DFT results

Crystal, Space group, Case, Theory, Remark, Result
CuAl7, "P4/mmm, tetragonal", -, r²SCAN, doubtful, D(E) averaged from about 0.2 eV below to about 0.2 eV above EF 0.335 states/eV per atom
Ti2O, Pnnm, on the lattice of Zr2O, HSE, -, D(E) averaged from about 0.2 eV below to about 0.2 eV above EF 0.400 states/eV per atom
ScAg2In4, "P4/mmm, tetragonal", -, GGA-PBEsol, -, D(E) averaged from about 0.2 eV below to about 0.2 eV above EF 0.387 states/eV per atom; shear modulus (VRH average) 31.87 GPa; Hill-averaged Young's modulus 83.71 GPa; second-order elastic constant C11 125.9 GPa; second-order elastic constant C12 36.14 GPa; second-order elastic constant C13 58.59 GPa
ordered In0.5Ga0.5, "P4/mmm, tetragonal", -, SCAN, -, D(E) averaged from about 0.2 eV below to about 0.2 eV above EF 0.387 states/eV per atom
ordered Sn0.6Si0.4, "Imm2, orthorhombic", [010] axis strained uniaxially by -1%, r2SCAN+D3(BJ), -, D(E) averaged from about 0.2 eV below to about 0.2 eV above EF 0.042 states/eV per atom
TaTiW2, P2/m, -, HSE, -, D(E) averaged from about 0.2 eV below to about 0.2 eV above EF 0.771 states/eV per atom; mean Fermi velocity ⟨vF⟩ 4.879 10⁵ m/s
lanthanum dicarbide (LaC2), "I4/mmm, tetragonal", with the lattice vectors of EuC2, PBEsol+SOC, -, D(E) averaged from about 0.2 eV below to about 0.2 eV above EF 0.303 states/eV per atom
RuRhPbO6, "P312, trigonal", pressurized to 8 GPa, GGA-PBEsol, -, D(E) averaged from about 0.2 eV below to about 0.2 eV above EF 0.522 states/eV per atom; spin polarization near the Fermi level 39.33 %; maximum atom-resolved spin moment 0.542 μ_B
Ti2AgCu, "P4mm, tetragonal", with the lattice vectors of Hf2AgCu, GGA-PBEsol, -, D(E) averaged from about 0.2 eV below to about 0.2 eV above EF 0.686 states/eV per atom; mean Fermi velocity ⟨vF⟩ 3.346 10⁵ m/s
Zr2MoB6, "P6/mmm, hexagonal", -, LDA (VWN)+SOC, -, D(E) averaged from about 0.2 eV below to about 0.2 eV above EF 0.433 states/eV per atom
MgSc2In, "P4/mmm, tetragonal", -, GGA-PBEsol, -, D(E) averaged from about 0.2 eV below to about 0.2 eV above EF 0.885 states/eV per atom; mean Fermi velocity ⟨vF⟩ 2.648 10⁵ m/s; shear modulus (VRH average) 38.54 GPa; Hill-averaged Young's modulus 96.29 GPa; second-order elastic constant C11 114.2 GPa; second-order elastic constant C12 19.14 GPa
BaHgSbH, "P4/nmm, tetragonal", -, PBEsol+D3(BJ), -, D(E) averaged from about 0.2 eV below to about 0.2 eV above EF 0.179 states/eV per atom